DFT results

1. U2N3 (space group Ia-3): r²SCAN net spin moment with SOC 2.75 μB per formula unit
2. Y11Mg9Pt4 (space group Cmmm): r²SCAN net spin moment with SOC 0.87 μB per formula unit
3. Cs8At3Cl4 (space group C2/m): r²SCAN+rVV10 net spin moment with SOC 0.93 μB per formula unit
4. Sc5IrBi2 (space group Pnma): r²SCAN net spin moment with SOC 0.88 μB per formula unit